DFT results

cubic Ag7Pb in No. 225 by r2SCAN → volume per atom 18.6 A^3/atom